Simulation summary

When an O atom (bonded to 2 In and 1 Zn at 1.88 to 2.12 Å) in underdense amorphous InGaZnO4 of density 5.24 g/cm³ (defect-free, melt-quenched sample 1) is calculated with LAK on r²SCAN geometries (remark: such values missed their lab check; a learned potential made the glass), the ¹⁷O quadrupolar coupling constant C_Q is 3.61 MHz.